{"formula": "diffusion of the interstitial F along the Σ11 (113)[1-10] symmetric tilt grain boundary in L12 Al3Sc", "xc": "RPBE", "remark": "not checked against measurements", "E_seg relative to the same defect in bulk Al₃Sc (negative = bound) [eV]": -1.17}
{"formula": "diffusion of the pair of substitutional Cl and a vacancy on Al sites along the coincidence interface of Al3Sc(111) with Ti-terminated TiN(111)", "case": "lattices matched 1:4 by surface cells, in-plane rotation 0°, TiN lattice strained to fit by -3.4% and -3.4%", "xc": "GGA-PBEsol", "remark": "the same calculation in r2SCAN missed its lab check; an idealized interface", "E_seg relative to the same defect in bulk Al₃Sc (negative = bound) [eV]": 0.02}